We ran r²SCAN on Hf4Zr5 (space group I4/mmm, #139) and found that its reflectance at 450 nm is 48 %, its reflectance at 550 nm is 52 %, its reflectance at 633 nm is 57 % and its reflectance at 650 nm is 59 %.
When MgZn6Ga (space group Pmm2, #25) is calculated with r²SCAN, the reflectance at 450 nm is 83 %, the reflectance at 550 nm is 78 %, the reflectance at 633 nm is 79 % and the reflectance at 650 nm is 79 %.